Computed values

When La$_{3}$S$_{4}$ (space group I4/mmm, no. 139) is calculated with r²SCAN, the formation energy is -2.4 eV per atom. Experimentally, La3S4 (I-43d) has a formation enthalpy of -401 kcal/mol (298 K).
When F$_{8}$Fe$_{3}$Li$_{2}$ (space group P4$_{3}$32, no. 212) is calculated with r²SCAN+U, the formation energy is -2.7 eV per atom.
We ran r²SCAN+U on KFeF4 (space group Cmcm) and found that its formation energy is -2.8 eV per atom.
We ran r²SCAN on MoGe2 (space group Pnma) and found that its formation energy is -0.1 eV per atom.
When Ga$_{10}$NiY$_{3}$ (space group Pmmm, no. 47) is calculated with r²SCAN, the formation energy is -0.6 eV per atom.
When AgNbO$_{3}$ (space group Pm$\bar{3}$m, no. 221) is calculated with r²SCAN, the formation energy is -2.1 eV per atom.
We ran r²SCAN on BaTeSe2 (space group Pm) and found that its formation energy is -1.2 eV per atom.
We ran r²SCAN on AlNi$_{3}$Y$_{4}$ (space group Pmm2, no. 25) and found that its formation energy is -0.4 eV per atom.
When Hf$_{3}$N$_{2}$Ti (space group Amm2, no. 38) is calculated with r²SCAN, the formation energy is -1.4 eV per atom.
We ran r²SCAN on Mg$_{2}$TiZr$_{2}$ (space group I4/mmm, no. 139) and found that its formation energy is 0.0 eV per atom.
When thoreaulite (O$_{6}$SnTa$_{2}$) is calculated with HSE06, the formation energy is -2.6 eV per atom.
We ran r²SCAN+rVV10 on GeLi$_{3}$Mg (space group R3m, no. 160) and found that its formation energy is -0.3 eV per atom.
When MoO$_{4}$Sc (space group P2/c, no. 13) is calculated with r²SCAN, the formation energy is -2.8 eV per atom.
When Ag$_{2}$MgSe$_{4}$Si (space group Pc, no. 7) is calculated with r²SCAN, the formation energy is -0.6 eV per atom.
We ran r²SCAN on Cs$_{2}$HfTe$_{3}$ (space group C2/c, no. 15) and found that its formation energy is -1.2 eV per atom.
We ran r²SCAN on GeLa$_{2}$Pt (space group P2$_{1}$/m, no. 11) and found that its formation energy is -1.1 eV per atom.
When BaIn5 (space group P6/mmm) is calculated with r²SCAN, the formation energy is -0.4 eV per atom.
When CHfInNb (space group P$\bar{3}$m1, no. 164) is calculated with r²SCAN, the formation energy is -0.7 eV per atom.
We ran r²SCAN on Ga$_{3}$Y$_{4}$Zn (space group Imm2, no. 44) and found that its formation energy is -0.7 eV per atom.
We ran HSE06 on Cu$_{2}$S$_{2}$Se$_{2}$SiZn (space group Pc, no. 7) and found that its formation energy is -0.6 eV per atom.
When monoclinic Pr₂Rh₂Cu (space group C2/c, #15) is calculated with r²SCAN, the formation energy is -0.5 eV per atom.
We ran r²SCAN+rVV10 on Hf3GeN (space group Cmcm) and found that its formation energy is -1.3 eV per atom.
We ran r²SCAN on CuGaSeTe (space group I2$_{1}$2$_{1}$2$_{1}$, no. 24) and found that its formation energy is -0.4 eV per atom.
We ran r²SCAN+rVV10 on HgIn$_{2}$Te$_{2}$ (space group R$\bar{3}$m, no. 166) and found that its formation energy is -0.2 eV per atom.